First-principles data

| crystal | system | theory | remark | lowest net Hirshfeld spin on a single-atom hydrogen ligand of the germanium center | maximum Hirshfeld spin population on a single terminal H atom bonded to the central Ge | net Hirshfeld spin population (α − β) on Me | integrated spin density on the Cl atom (Hirshfeld partitioning) |
|---|---|---|---|---|---|---|---|
| gaseous GeH2MeCl⁻ | doublet, anion of: chloro(methyl)germane | ωB97X-D3(BJ) | the ion is at best metastable | 0.03 | 0.12 | 0.05 | 0.19 |